First-principles data

[DFT (r2SCAN)] K₃Gd₃O₅NH [Cm]: formation enthalpy = -2.4 eV atom⁻¹
[r2SCAN+rVV10] GaAlSb₂(1 2 2) surface [Pmn2₁]: surface energy σ = 0.7 J/m²
[hybrid DFT (HSE06)] LiBC [P6₃/mmc]: calculated Eg (direct) = 1.95 eV
[DFT (r2SCAN)] delta-SrSiO₃: formation enthalpy = -3.2 eV atom⁻¹ [experiment: SrSiO3 (C2/c): formation enthalpy -1633.9 kJ/mol (298 K)]